[HSE06 on r2SCAN geometries] amorphous In-Ga-O with In:Ga = 3:1, O atom (bonded to 4 In; 3.26 Å from the defect) at an O vacancy (charge 0; the missing O was bonded to 3 In; nearest metals In at 1.7 Å, In at 2.0 Å, In at 2.1 Å, In at 3.7 Å and In at 3.7 Å) (remark: such values missed their lab check; a learned potential made the glass; the structure isn't a minimum in HSE06; it may ionize in a larger cell): quadrupole coupling C_Q of ¹⁷O = 1.97 MHz
[ωB97M-V//ωB97X-D3(BJ)] gas-phase reaction e + CBrI3 → CBrI2 + I⁺ + 2e: thermochemical threshold energy at 0 K = 11.89 eV
[a mean-field microkinetic model on r2SCAN+rVV10//rev-vdW-DF2 (worse than guessing on published processes)] thermal ALD of RuAl on Al-terminated RuAl(100) from Ru(tmm)(CO)3, then Al(CH3)3, doses: 10 Pa for 2 s then 100 Pa for 10 s, with 5 s purges, tmm: trimethylenemethane (remark: this model missed its lab check; growth from the precursor alone may be false; the model has no sink for the precursor's carbon, so any that stays limits growth; no growth of RuAl, with solid C favoured; that may be false, as this functional puts deposition too far uphill): net Al growth per cycle (100 °C) = 0.00 atoms/nm², net Ru growth per cycle (100 °C) = 0.00 atoms/nm², net Al growth per cycle (200 °C) = 0.00 atoms/nm², net Ru growth per cycle (200 °C) = 0.00 atoms/nm²
[RPBE + transition-state theory with r2SCAN vibrations] Al3Pt2 [P-3m1], aluminum-on-platinum-site plus platinum monovacancy pair (remark: the same calculation in r2SCAN missed its lab check on diffusion in compounds; a lower path may exist): log10 of the defect's own diffusion coefficient in cm²/s at 300 °C (along c) = -27.2